First-principles data

Compound & Space group & Case & Method & Remark & Result \\
\hline
gas-phase ligand exchange between Pt(CH2CHCH2)2 and AlCl3 to form Pt(CH2CHCH2)Cl and Al(CH2CHCH2)Cl2 & - & - & PW6B95-D3(BJ)//ωB97X-D3(BJ) & not checked against measurements & ΔH_rxn at 298 K 109.1 kJ mol⁻¹ \\
HfOs2 Laves phase & - & after r2SCAN structural relaxation & r2SCAN with spin–orbit coupling + Boltzmann transport with a constant mean free path & not checked against measurements & orbital MR (B ⊥ I, Bλ = 100 T nm, three-axis average) 1.7 %; orbital MR (B ⊥ I, Bλ = 1000 T nm, three-axis average) 48 %; ordinary (orbital) longitudinal magnetoresistance averaged over three axes at a field–mean-free-path product of 100 T nm 0.64 %; ordinary (orbital) longitudinal magnetoresistance averaged over three axes at a field–mean-free-path product of 1000 T nm 16 % \\
SiH2I on Si-terminated tetragonal MoSi2(112) in the presence of preadsorbed oxygen (12.1 × 10¹⁴ atoms/cm²) & - & cell cross-section 1.24 nm^2 & r2SCAN+rVV10//rev-vdW-DF2 & the same calculation in rev-vdW-DF2 missed its lab check on clean surfaces; the surface itself rearranges; the layer has a lower arrangement that the search missed; may include a further rebuilding of the surface & E_f [SiH4(g)/HI(g)/H2(g) reference] -1.19 eV; ΔE_ads relative to the clean surface (positive = weaker adsorption) 0.63 eV \\
Si-N bond scission by aqueous H2SO4 in SiF3-N(SiH3)2 (a model cluster for Si3N4) & - & associative alternative to the most favorable pathway found, 1 M etchant as a preformed complex, 3 added explicit waters & ωB97M-V/SMD//B3LYP-D4 & this method missed its lab check; rough, as a constrained structure stands in for a saddle; ωB97M-V's Si-N barriers are far below those from measured etch rates & effective activation Gibbs energy at 25 °C (maximum rise above the lowest preceding minimum, reactants included) 51.4 kJ mol⁻¹ \\
RuCl2(a) → RuCl(a) + Cl(a) on the Ru(0001) facet & - & - & RPBE//rev-vdW-DF2 & this method puts whole depositions too far uphill & ΔE of reaction with adsorbates at infinite separation -0.48 eV \\
Cl–H bond cleavage in adsorbed HCl, leaving Cl* and H*, on CoSi2(110) with mixed Co/Si termination & - & - & r2SCAN+rVV10//rev-vdW-DF2 & the same calculation in rev-vdW-DF2 missed its lab check & E_a from the adsorbed reactant 0.10 eV; energy of the activated complex relative to the reactant in the gas phase -0.25 eV \\
vacuum-separated Hf0.5Zr0.5O2 (001) slab containing 6 cation planes and constructed from the tetragonal structure (space group P42/nmc) & - & indices defined for lattice constants 3.6, 3.6, 5.2 Å, hafnium and zirconium occupying alternate planes, double-sided adsorption with 1 HCl per side in a 26 Å² cell & r2SCAN+rVV10 & not checked against measurements; the film left that phase as it relaxed, and what it became depends on the search & surface excess energy per unit area relative to the parent crystal and gaseous HCl at 0 K, averaged over both sides 0.409 J/m2; formation energy relative to monoclinic P21/c bulk and gas-phase HCl at 0 K 203.5 meV per cation; average adsorption energy E_ads per HCl molecule, referenced to the clean slab (negative if favourable) -2.070 eV \\
tetragonal WSi2 & I4/mmm, no. 139 & isolated [001] wire in vacuum, 1.28 nm in diameter,, 75 atoms per unit cell, composition W25Si50, T = 300 K, transport along the wire axis & PBEsol on rescaled r2SCAN geometries & not checked against measurements & ballistic conductance 10.0 G₀; ballistic conductance per unit cross-sectional area 0.601 ×10¹⁵ S/m²; Sharvin conductance per unit area relative to the bulk value 3.99; (σ/τ)/(σ/τ)_bulk at equal constant τ 2.15 \\
adlayer of iPr-amd on Co/Si-terminated CoSi(100) & - & 1.56 nm² cell, iPr-amd: N,N'-diisopropylacetamidinate & rev-vdW-DF2 & a forced packing, past saturation & work function at an adsorbate density of 2.6 nm⁻² 2.64 eV; average net Bader charge on each adsorbate at 2.6 nm^-2 -0.76 e \\
isolated Ru atom on free-standing monolayer 1H-MoS2 containing a tilt grain boundary of misorientation angle 21.8° made of 5- and 7-membered rings with S-S homoelemental bonds & - & in its most strongly bound position & r2SCAN+rVV10 & - & normal distance to the central plane of the 2D layer 0.02 angstrom; Bader charge of Ru 0.37 e; closest Ru–S distance 2.28 angstrom; closest Ru–Mo distance 2.68 angstrom \\
disordered RuO2 layer on Ru(0001), with 3.8 OH per nm² (a model of ruthenium's native oxide) versus amorphous SiO2 with 4.1 OH per nm² & - & initial uptake of tricarbonyl(trimethylenemethane)ruthenium after the inhibitor (dimethylamino)trimethylsilane (100 Pa; a layer with a one-molecule gap in each cell wherever it stays), 10 Pa precursor partial pressure & transition-state theory on optB88-vdW//r2SCAN+rVV10 (no better than guessing on published processes) & r2SCAN+rVV10 missed its lab check on sticking probabilities; first steps on ideal surfaces, not a film's selectivity; one patch of a glass that a learned potential made; the limits are for a further step that takes 1 s or no time; the reference surface relaxed to a lower form; the slab has a lower form; this approach missed its lab check on selectivity; uptake on SiO2 is rough; uptake on oxidised Ru is rough & lower limit of log10 of the uptake rate on oxidized Ru over that on SiO2 at 250 °C 4.6; log10 of the oxidized-Ru/SiO2 uptake rate ratio, upper limit, at 250 °C 6.6 \\
Sb-doped Si (Fd-3m, 3.12 at.% substitutional Sb, 1.5×10²¹ cm⁻³) & - & regularly spaced neutral dopants, constrained to the pristine r2SCAN cell, no SO coupling & DFT (r2SCAN) & not checked against measurements & height of the Fermi level above the conduction band bottom in the undoped crystal with the same free-electron density and a uniform neutralising background 0.350 eV \\